DFT results

[DFT (r2SCAN)] amorphous ternary oxide containing indium and zinc in a mole ratio of 1 to 1, In atom (bonded to 5 O; 2.76 Å from the defect) at interstitial H (charge -1; as H on metal; nearest metals In at 1.7 Å, In at 1.9 Å, In at 2.7 Å, In at 2.8 Å and In at 3.4 Å) (remark: not checked against measurements; a learned potential made the glass; usually not the lowest form at this charge; without the cell's charged background, about 0.2 eV higher per unit of positive charge; with the core hole its sign may differ): In 1s binding energy shift in the initial-state approximation, relative to the In mean in the pristine film = 0.28 eV, ΔEB(In 1s, initial state) with respect to the same site in the defect-free cell = -0.21 eV
[ωB97M-V//ωB97X-D3(BJ)] gas-phase reaction SiCl3(CH2CH2CH3) + Si(OH)(OSiH3)3 → SiCl2(OH)(CH2CH2CH3) + SiCl(OSiH3)3, second reactant: a molecular model of a lone silanol; surface modeled: silica (remark: not checked against measurements): enthalpy of reaction at 298 K = -3.6 kJ/mol, Gibbs free energy of reaction at 100 °C and 1 bar = -4.9 kJ/mol, Gibbs free energy of reaction at 200 °C and 1 bar = -5.0 kJ/mol, Gibbs free energy of reaction at 300 °C and 1 bar = -5.1 kJ/mol, Gibbs free energy of reaction at 400 °C and 1 bar = -5.1 kJ/mol
[HSE06 on r²SCAN+rVV10 geometries] Si in place of Hf at the 180° domain wall on (010) in polar orthorhombic (Pca21) HfO2, with the tetragonal pattern kept and the polar layers in register, at -1% biaxial strain across the polar axis, charge 0, defect at (0, 0, 0) of the non-polar parent's cell, one defect per 53 Å² of wall (remark: not checked against measurements): defect energy offset between the two domains, magnitude = 0.000 eV
[ωB97X-D3(BJ)] the gas-phase reaction HCl + SiH3OSiOSiH3 → SiHCl(OSiH3)2, second reactant: a molecular model of a twofold Si, which is a silylene; surface modeled: silica: entropy of activation at 298 K and 1 bar (singlet pathway, from separated reactants) = -133.4 J/(mol K), ΔE_ZPE (singlet TS minus separated reactants) = -0.1 kJ/mol
[G₀W₀@r²SCAN] free-standing monolayer 1T-SnS2: computed band gap = 3.38 eV
[B2GP-PLYP-D3(BJ)//ωB97X-D3(BJ)] gas-phase dissociative ionization e⁻ + YCl3(NHMe2) → YCl2(NHMe2)⁺ + Cl + 2 e⁻ (remark: not checked against measurements): thermochemical reaction threshold ΔE(0 K) = 11.16 eV
[ωB97M-V//ωB97X-D3(BJ)] the gas-phase reaction MoCl5 + HOSiH2OSiH2OH → Mo(OSiH2OSiH2OH)Cl4 + HCl, second reactant: a molecular model of a pair of neighbouring silanols; surface modeled: silica (remark: not checked against measurements; a proton relay through the neighboring OH wasn't searched, and can be far lower): activation enthalpy ΔH‡ at 298 K for the doublet pathway from isolated reactants = -7.8 kJ/mol
[a mean-field microkinetic model on RPBE//rev-vdW-DF2 (worse than guessing on published processes)] NbF₅/Si₂Cl₆/H₂ thermal ALD of NbSi₂ (dosed in that order) on Si-terminated NbSi₂(101̄2), doses: 10 Pa for 2 s then 100 Pa for 10 s then 100 Pa for 10 s, with 5 s purges (remark: this model missed its lab check; saturation is unsure, as dense layers rebuild the surface; no growth of NbSi2; that may be false, as this functional puts deposition too far uphill): net Nb loading per cycle at T = 400 °C = 0.00 atoms/nm², net Si loading per cycle at T = 400 °C = 0.00 atoms/nm²
[scalar-relativistic r²SCAN] single gas-phase pair of neutral Ti and Sr atoms, lowest electronic state found, unrestricted calculation: twice the total spin projection (2S_z) at 1.2 Å = 4, twice the total spin projection (2S_z) at 1.3 Å = 4, twice the total spin projection (2S_z) at 1.4 Å = 4, twice the total spin projection (2S_z) at 1.5 Å = 4, twice the total spin projection (2S_z) at 1.6 Å = 4, twice the total spin projection (2S_z) at 1.8 Å = 4
[r²SCAN+rVV10] polar orthorhombic ZrO₂ (space group 29) with cation-site Al at 6.25% and compensating O vacancies on 1.56% of the O sublattice, biaxially strained (-3%) (001) film, single Zr₃₀Al₂O₆₃ SQS, coherent polarization reversal, O-crossing path through Pbcm (cation planes traversed) (remark: this method missed its lab check; real films switch at far lower fields): theoretical intrinsic coercivity from the steepest slope of the polarization-reversal path, forward = 14.5 MV/cm, theoretical intrinsic coercivity from the steepest slope of the polarization-reversal path, backward = 10.4 MV/cm
[r²SCAN-D4/SMD//B3LYP-D4 with no outer waters] octahedral-to-trigonal-bipyramidal conversion [GaF₂(OH)(H₂O)₃] → [GaF₂(OH)(H₂O)₂] in water (both S = 0), reaction balanced with liquid water (remark: not checked against measurements): ΔG⦵ at 25 °C = -5.5 kJ/mol
[LAK on r²SCAN geometries] a-InGaZnO (In:Ga:Zn = 4:2:3), O atom (bonded to 2 In, 1 Ga and 1 Zn at 1.95 to 2.34 Å), quenched structure 6, no defects (remark: such values missed their lab check; a learned potential made the glass): ¹⁷O quadrupole coupling C_Q (eQV_zz/h) = 2.04 MHz
[PBE0-D3(BJ)//ωB97X-D3(BJ)] an intermediate of the gas-phase ligand exchange TiCpCl3 + Al(CH3)3 → Ti(CH3)CpCl2 + Al(CH3)2Cl, singlet, with both the old and the new bonds (remark: not checked against measurements): enthalpy minus the summed enthalpies of the isolated reactants, all at 298 K = -6.2 kJ/mol
[binary-encounter-Bethe (BEB) theory on Hartree-Fock orbitals with an ωB97M-V threshold] gaseous SH(OEt), name: ethoxohydridosulfur (remark: not checked against measurements): 10 eV total electron ionisation (EI) cross-section = 0.0979 Å², 12 eV total electron ionisation (EI) cross-section = 0.455 Å², 15 eV total electron ionisation (EI) cross-section = 1.31 Å², 20 eV total electron ionisation (EI) cross-section = 3.43 Å², 30 eV total electron ionisation (EI) cross-section = 6.77 Å², 50 eV total electron ionisation (EI) cross-section = 9.69 Å²
[PBEsol ΔSCF on r²SCAN geometries] diamond cubic Si [Fd3̄m], nitrogen-tin pair (Nᵢ–Sn_Si), charge +1, atom: N with 3 Si at 1.71 to 1.76 Å, part of the defect (remark: such values missed their lab check; one k-point can split like atoms by about 0.3 eV): N 1s core-level shift with respect to N_Si in the -1 charge state = 0.49 eV
[DFT (r2SCAN)] Si dangling bond (backed by three Si) near the interface of HfO2/nitrided SiO2 on Si(001), 0.5 Å inside the Si from interface 4, where its bottom (001) surface meets SiO₂ (remark: one site in one model; shallow levels aren't counted): stable charge state at the Si VBM = 0.00 e, defect charge state with the Fermi level at the Si conduction band edge = -1 e
[HISS] oxygen vacancy near the a-Al₂O₃/a-InGaZnO₄ interface, d = 5.1 Å from interface 1 into a-InGaZnO₄, first shell 2 Ga / 2 Zn (remark: one site in one model; a metastable level in HSE06; the glass itself may hold the carrier; the same calculation in HSE06 missed its lab check): thermodynamic transition level ε(+1/0) relative to the valence band maximum of amorphous InGaZnO₄ = 2.92 eV
[r²SCAN on HSE06 geometries] wurtzite GaN [P63mc], Mn on Ga's site, charge -1, spin 5/2, about C3v symmetry, nucleus: Ga with 4 N at 1.91 to 1.97 Å, 3.18 Å from the atom with the most spin, mean of 3 alike: nuclear quadrupole coupling constant (NQCC) of gallium-69 = -11.9 MHz, atomic spin population (Voronoi partitioning) = 0.009 electrons
[LC-ωPBE-D3(BJ)/SMD//B3LYP-D4] the aqueous cleavage of the Si-N bond of Si(OPO(OH)2)(OH)2-NHSiH3 (a cluster model of nitride in phosphoric acid) by HF, 3 further explicit waters, etchant at 1 mol/L, associative path (remark: this method missed its lab check; ωB97M-V's Si-N barriers are far below those from measured etch rates): Gibbs free energy of activation ΔG‡ at 25 °C for the greatest climb from the reactants or any previously reached minimum = 27.8 kJ/mol, log10(k_Eyring/s⁻¹) per bond at 25 °C with 1 mol/L etchant = 7.9
[ωB97M-V//ωB97X-D3(BJ)] gas-phase EI fragmentation pathway GeF(OH)₂ + e⁻ → Ge(OH)₂ + F⁺ + 2e⁻ (remark: not checked against measurements): thermochemical reaction threshold ΔE(0 K) = 20.47 eV
[hybrid DFT (HSE06)] oxygen vacancy in amorphous In–Ga–Zn–O (In:Ga:Zn = 1:4:1), site-averaged (3 sites), O site coordinated by 2 Ga + 1 Zn (remark: a learned potential made the glass; probably too shallow; leaves out levels buried in the valence band; some of its traps are shallow in r2SCAN, and may ionise in a larger cell): EKS − E_CBM for the filled defect level, q = 0 = -2.06 eV
[ωB97M-V//ωB97X-D3(BJ)] gas-phase fragmentation reaction [SiCl₂(NH₂)₂]⁺ → [NH₂]⁺ + SiCl₂(NH₂) (remark: not checked against measurements): E_diss at 0 K = 6.47 eV
[harmonic transition-state theory on RPBE//rev-vdW-DF2] CH₃C(CH₂)CH₃* → CH₃C(CH)CH₃* + H* on Cu(111) (remark: the reactant is unbound in this method, so this means little): log10(kf/s⁻¹) at 200 °C = -3.6, log10(kf/s⁻¹) at 300 °C = -0.7, log10(kf/s⁻¹) at 400 °C = 1.3
[HSE06+D3(BJ)] V_O near the a-SiO₂/1L-MoS₂ interface, 2.5 Å into the amorphous SiO2 from interface 1, total charge 0, reaction: Si-Si + HF → Si-F + H-Si (remark: one path at one site in one model; not checked against measurements): forward barrier height = 1.07 eV, reverse energy barrier = 3.73 eV, reaction energy, ΔE = -2.66 eV